Simulation summary

rev-vdW-DF2 run on CH3 on N/Ti-terminated TiN(100) finished: shortest C–Ti bond length between adsorbate and surface = 2.18 Å, C–H bond length in the adsorbate = 1.10 Å